NiPdAuIn (No. 47)
functional: r2SCAN
absorption of a small sphere in water (400 to 700 nm): 17 μm²/μm³
absorption of a small sphere in water (700 to 1350 nm): 3.9 μm²/μm³